DFT results

| Crystal | Case | Theory | Remark | ΔE vs. wurtzite (B4) [meV per formula unit] |
|---|---|---|---|---|
| zinc blende AlN with Hf on 2.08% of the cation sites and C on 2.08% of the anion sites | stress-free, one quasi-random Al47HfCN47 cell | r2SCAN+rVV10 | not checked against measurements | 55.4 |